[DFT (PBEsol)] polar orthorhombic (Pca21) ZrO2 with Al on 3.12% of the cation sites and Cl on 1.56% of the anion sites, 0 GPa, Zr31AlO63Cl quasirandom supercell, single configuration (remark: not checked against measurements): lattice constant a = 5.280 Å, cell length b = 5.053 Å, c-axis lattice constant = 5.078 Å
[DFT-LDA] layered hexagonal (held flat) AlN with Zn on 16.7% of the cation sites and Ti on 16.7% of the cation sites, clamped to the wurtzite phase's (0001) plane at 0% biaxial strain, one quasi-random Al32Zn8Ti8N48 cell (remark: not checked against measurements): lattice constant a = 3.142 Å, c-axis lattice constant = 4.454 Å
[r2SCAN meta-GGA] polar Pca2₁ ZrO2 containing Nd on 6.25% of cation sites together with compensating O-site vacancies on 1.56% of O sites, (001) film, εxx = εyy = -2%, single SQS cell (Zr30Nd2O63) (remark: not checked against measurements): lattice constant a = 5.205 Å, cell length b = 4.994 Å, c-axis lattice constant = 5.205 Å
[r2SCAN+rVV10] wurtzite AlN co-doped with 25% Mg and 25% Hf on the cation sublattice, with the dopants forming complete columns along the c axis, relaxed lattice, Al24Mg12Hf12N48 simulation cell (remark: not checked against measurements): lattice constant a = 3.323 Å, c-axis lattice constant = 4.953 Å